Calculated properties

| Crystal | Case | Theory | Remark | Binding energy (positive if bound) relative to 2 separate atoms of interstitial H 5.2 Å into the β-Ga2O3 (Fermi level at the CBM of β-Ga2O3) [eV] |
|---|---|---|---|---|
| near-interface O vacancy complexed with 2 H atoms at a-SiO₂/β-Ga₂O₃(2̄01) | at a depth of 1.0 Å inside the β-Ga₂O₃, measured from interface 1 | HSE06 | one site in one model; not checked against measurements | 1.49 |